First-principles data

Task: estimate the DFT (r2SCAN) result for Ba2Nb5O9 (P4/mmm).
Answer: λ 0.21, relative contribution of the three lowest phonon branches to λ 3 %, superconducting transition temperature 0.00 K, Tc (anisotropic) 1.7 K, Sommerfeld constant γ including the electron-phonon factor (1 + λ) 6.6 mJ/(K² mol of formula units) and density of states at the Fermi level for both spins 0.15 per eV per atom

Q: What does DFT (r2SCAN) give for LaRu2Al2B (P4/mmm)?
A: The λ is 0.23, the relative contribution of the three lowest phonon branches to λ is 26 %, the superconducting transition temperature is 0.00 K, the Tc (anisotropic) is 0.00 K, the Sommerfeld constant γ including the electron-phonon factor (1 + λ) is 5.6 mJ/(K² mol of formula units) and the density of states at the Fermi level for both spins is 0.32 per eV per atom.

Task: estimate the DFT (r2SCAN) result for SmGaSb2 (C2221).
Answer: λ 0.28, relative contribution of the three lowest phonon branches to λ 19 %, Tc (superconducting, no 4f moments) 0.00 K, superconducting critical temperature Tc in anisotropic theory with 4f magnetism ignored 0.00 K, Sommerfeld constant γ including the electron-phonon factor (1 + λ) 2.3 mJ/(K² mol of formula units) and density of states at the Fermi level for both spins 0.19 per eV per atom

Task: estimate the DFT (PBEsol) result for Pd5Se4 (P21/c).
Answer: λ 0.26, relative contribution of the three lowest phonon branches to λ 17 %, superconducting transition temperature 0.00 K, Tc (anisotropic) 0.00 K, Sommerfeld constant γ including the electron-phonon factor (1 + λ) 10 mJ/(K² mol of formula units) and density of states at the Fermi level for both spins 0.38 per eV per atom

Task: estimate the DFT (r2SCAN) result for TbAgSn (P63mc).
Answer: λ 0.08, relative contribution of the three lowest phonon branches to λ 19 %, Tc (superconducting, no 4f moments) 0.00 K, superconducting critical temperature Tc in anisotropic theory with 4f magnetism ignored 0.00 K, Sommerfeld constant γ including the electron-phonon factor (1 + λ) 0.93 mJ/(K² mol of formula units) and density of states at the Fermi level for both spins 0.12 per eV per atom

Q: What does DFT (r2SCAN) give for Y2NiZn (P21/m)?
A: The λ is 0.55, the relative contribution of the three lowest phonon branches to λ is 34 %, the superconducting transition temperature is 1.3 K, the Tc (anisotropic) is 1.4 K, the Tc (McMillan) is 1.5 K and the critical temperature Tc estimated with the Allen–Dynes equation is 1.5 K.

Task: estimate the DFT (r2SCAN) result for CoNi3Si8 (Pm-3m).
Answer: λ 0.16, relative contribution of the three lowest phonon branches to λ 32 %, superconducting transition temperature 0.00 K, Tc (anisotropic) 0.00 K, Sommerfeld constant γ including the electron-phonon factor (1 + λ) 4.4 mJ/(K² mol of formula units) and density of states at the Fermi level for both spins 0.13 per eV per atom

Task: estimate the DFT (r2SCAN) result for CsCl-type CaHg.
Answer: λ 0.38, relative contribution of the three lowest phonon branches to λ 76 %, superconducting transition temperature 0.00 K, Tc (anisotropic) 0.12 K, Sommerfeld constant γ including the electron-phonon factor (1 + λ) 3.5 mJ/(K² mol of formula units) and density of states at the Fermi level for both spins 0.53 per eV per atom
As measured, it has a superconducting temperature of 1.6 K (B2 (CsCl type)).

Task: estimate the PBEsol + spin-orbit coupling result for Hf2V3Ni (R-3m).
Answer: λ 0.54, relative contribution of the three lowest phonon branches to λ 25 %, superconducting transition temperature 1.9 K, Tc (anisotropic) 2.1 K, Tc (McMillan) 2.2 K and critical temperature Tc estimated with the Allen–Dynes equation 2.3 K

Task: estimate the PBEsol + spin-orbit coupling result for antiperovskite Sc3SnC.
Answer: λ 0.17, relative contribution of the three lowest phonon branches to λ 6 %, superconducting transition temperature 0.00 K, Tc (anisotropic) 0.00 K, Sommerfeld constant γ including the electron-phonon factor (1 + λ) 7.1 mJ/(K² mol of formula units) and density of states at the Fermi level for both spins 0.51 per eV per atom

Q: What does PBEsol + spin-orbit coupling give for La3SnO (Pm-3m)?
A: The λ is 0.62, the relative contribution of the three lowest phonon branches to λ is 27 %, the superconducting transition temperature is 2.2 K, the Tc (anisotropic) is 2.3 K, the Tc (McMillan) is 2.4 K and the critical temperature Tc estimated with the Allen–Dynes equation is 2.5 K.

Q: What does PBEsol + spin-orbit coupling give for BaIrGe3 (I4mm)?
A: The λ is 0.36, the relative contribution of the three lowest phonon branches to λ is 28 %, the superconducting transition temperature is 0.00 K, the Tc (anisotropic) is 0.00 K, the Sommerfeld constant γ including the electron-phonon factor (1 + λ) is 5.5 mJ/(K² mol of formula units) and the density of states at the Fermi level for both spins is 0.34 per eV per atom.

Q: What does DFT (r2SCAN) give for Ru2Si (Pnma)?
A: The λ is 0.45, the relative contribution of the three lowest phonon branches to λ is 19 %, the superconducting transition temperature is 0.83 K, the Tc (anisotropic) is 0.86 K, the Tc (McMillan) is 0.95 K and the critical temperature Tc estimated with the Allen–Dynes equation is 0.97 K.

Task: estimate the DFT (r2SCAN) result for Nd5Sb3 (P63/mcm).
Answer: λ 0.43, relative contribution of the three lowest phonon branches to λ 7 %, Tc (superconducting, no 4f moments) 0.36 K, superconducting critical temperature Tc in anisotropic theory with 4f magnetism ignored 0.46 K, critical temperature Tc from McMillan's formula with 4f magnetism ignored 0.40 K and critical temperature Tc from the Allen–Dynes formula with the 4f electrons treated as nonmagnetic 0.41 K

Q: What does DFT (r2SCAN) give for oP10-CrB4?
A: The λ is 0.10, the relative contribution of the three lowest phonon branches to λ is 16 %, the superconducting transition temperature is 0.00 K, the Tc (anisotropic) is 0.00 K, the Sommerfeld constant γ including the electron-phonon factor (1 + λ) is 0.92 mJ/(K² mol of formula units) and the density of states at the Fermi level for both spins is 0.07 per eV per atom.

Task: estimate the DFT (r2SCAN) result for CaNiAl9 (P63/mmc).
Answer: λ 0.34, relative contribution of the three lowest phonon branches to λ 18 %, superconducting transition temperature 0.00 K, Tc (anisotropic) 0.10 K, Sommerfeld constant γ including the electron-phonon factor (1 + λ) 9.8 mJ/(K² mol of formula units) and density of states at the Fermi level for both spins 0.28 per eV per atom

Q: What does DFT (r2SCAN) give for NiPdAs (P-62m)?
A: The λ is 0.51, the relative contribution of the three lowest phonon branches to λ is 36 %, the superconducting transition temperature is 0.84 K, the Tc (anisotropic) is 0.94 K, the Tc (McMillan) is 0.99 K and the critical temperature Tc estimated with the Allen–Dynes equation is 1.0 K.

Q: What does DFT (r2SCAN) give for TmCu2Ge2 (I4/mmm)?
A: The λ is 0.25, the relative contribution of the three lowest phonon branches to λ is 39 %, the Tc (superconducting, no 4f moments) is 0.00 K, the superconducting critical temperature Tc in anisotropic theory with 4f magnetism ignored is 0.00 K, the Sommerfeld constant γ including the electron-phonon factor (1 + λ) is 2.8 mJ/(K² mol of formula units) and the density of states at the Fermi level for both spins is 0.19 per eV per atom.

Task: estimate the DFT (r2SCAN) result for Ta5Se2 (I4/mmm).
Answer: λ 0.87, relative contribution of the three lowest phonon branches to λ 40 %, superconducting transition temperature 5.6 K, Tc (anisotropic) 7.1 K, Tc (McMillan) 5.9 K and critical temperature Tc estimated with the Allen–Dynes equation 6.1 K

Task: estimate the DFT (r2SCAN) result for PaPt3 (P63/mmc).
Answer: λ 0.29, relative contribution of the three lowest phonon branches to λ 24 %, superconducting transition temperature 0.00 K, Tc (anisotropic) 0.00 K, Sommerfeld constant γ including the electron-phonon factor (1 + λ) 5.4 mJ/(K² mol of formula units) and density of states at the Fermi level for both spins 0.45 per eV per atom

Task: estimate the PBEsol + spin-orbit coupling result for HfVSi (P4/nmm).
Answer: λ 0.22, relative contribution of the three lowest phonon branches to λ 22 %, superconducting transition temperature 0.00 K, Tc (anisotropic) 0.00 K, Sommerfeld constant γ including the electron-phonon factor (1 + λ) 3.6 mJ/(K² mol of formula units) and density of states at the Fermi level for both spins 0.42 per eV per atom

Q: What does DFT (r2SCAN) give for Ti2NbSi2 (P4/mbm)?
A: The λ is 0.24, the relative contribution of the three lowest phonon branches to λ is 14 %, the superconducting transition temperature is 0.00 K, the Tc (anisotropic) is 0.00 K, the Sommerfeld constant γ including the electron-phonon factor (1 + λ) is 6.7 mJ/(K² mol of formula units) and the density of states at the Fermi level for both spins is 0.46 per eV per atom.

Task: estimate the DFT (PBEsol) result for EuAuP (P63/mmc).
Answer: electron-phonon mass enhancement parameter λ of minority-spin carriers 0.039 and electron–phonon transport coupling constant λtr for minority-spin carriers 0.035

Task: estimate the DFT (r2SCAN) result for CaAg2Ge2 (I4/mmm).
Answer: λ 0.30, relative contribution of the three lowest phonon branches to λ 27 %, superconducting transition temperature 0.00 K, Tc (anisotropic) 0.00 K, Sommerfeld constant γ including the electron-phonon factor (1 + λ) 4.1 mJ/(K² mol of formula units) and density of states at the Fermi level for both spins 0.27 per eV per atom